Calculated properties

Calculations on a nanosheet of ordered In0.75Ga0.25Se [Cm, No. 8] (1 monolayer) with r2SCAN+D3(BJ) (remark: doubtful) yield a directionally averaged hole effective mass (harmonic mean) of 5.425 m_e.